DFT results

* titanium oxide (Ti₄O₅) (space group No. 87), (130) surface: r2SCAN γ_surf 1.11 J m-2
* intermetallic Sm₂Ir₂Cu (space group No. 71), (101) surface: r2SCAN γ_surf 1.42 J m-2
* lithium palladium germanide (Li₂PdGe) (space group No. 216): r²SCAN+rVV10, for the best-conducting or the mean polarisation (remark: above a zero of ε1 at 2.93 eV that is too damped to count) energy of the lowest-lying plasmon mode for the most conducting or the mean polarization 14.32 eV
* strontium calcium oxide (Sr₄CaO₅) (space group No. 87): HSE06 theoretical smallest valence-to-conduction band separation at the same k-point 4.98 eV, theoretical band gap with SOC 4.86 eV